| crystal | symmetry | theory | density ρ [g/cm³] |
|---|---|---|---|
| C3S2Cl4 | P-1, no. 2 | vdW-DF2 | 1.93 |